Formula & Symmetry & Case & Theory & Result \\
\hline
4H-SnS$_{2}$ & - & +5.4% shear, axes [0001] and [1$\bar{1}$00] & r2SCAN+D3(BJ) & energy relative to the unstrained cell 1.817 meV/atom; shear stress 0.414 GPa \\
LiAsSe$_{2}$ & R3m, no. 160 & - & DFT-LDA & energy of formation -0.5 eV per atom \\
CdKF$_{2}$Br & P4/mmm, no. 123 & - & DFT-LDA & mean electron mass 0.33 electron masses \\
MoTa$_{3}$ & Fm$\bar{3}$m, no. 225 & - & HSE06 hybrid DFT & density of states within about 0.2 eV of the Fermi level 0.890 states/eV per atom; mean Fermi velocity 7.107 10⁵ m/s \\